First-principles data

| Crystal | Symmetry | System | Method | Remark | Substitution energy E$_{sub}$ [eV] |
|---|---|---|---|---|---|
| CsMg$_4$P$_2$As | P4/mmm | Te-on-As substitution (Te$_{\mathrm{As}}$), 1 in 4 | PBEsol | - | 0.91 |
| Na$_{10}$SrSn$_{12}$ | I-43m | K-on-Na substitution (K$_{\mathrm{Na}}$) (4-fold site), 1 in 20 | r2SCAN | - | -0.07 |
| TiAu$_2$ | I4/mmm | Sc-on-Ti substitution (Sc$_{\mathrm{Ti}}$), 1 in 9 | PBEsol | - | -1.11 |
| Hf$_2$Nb$_2$S$_7$Te | Cm | N-on-S substitution (N$_{\mathrm{S}}$) (site 2 of 7), 1 in 14 | vdW-DF2 | doubtful: it includes the strain energy of another functional's geometry | 0.45 |